DFT results

We ran mBEEF on a neutral nitrogen-on-carbon antisite (NC) (site 4 of 6) in Ti₅Nb₂C₆N [P1] (28-atom cell) and found that its average DOS within approximately ±0.4 eV of the Fermi level is 0.290 states/eV per atom. We ran OFR2 on a selenium dopant on a sulfur site (SeS) (site 1 of 2) in Nb₂S [C2/m] (1 in 12) and found that its average DOS within approximately ±0.4 eV of the Fermi level is 0.577 states/eV per atom. When a lead dopant on an indium site (PbIn) in InTe-II (1 in 16) is calculated with r²SCAN+SOC, the average DOS within approximately ±0.4 eV of the Fermi level is 0.429 states/eV per atom. When a tantalum dopant on a niobium site (TaNb) in Ti₂NbRu₆Al₃ [P-3m1] (1 in 4) is calculated with GGA-PBEsol, the average DOS within approximately ±0.4 eV of the Fermi level is 0.710 states/eV per atom.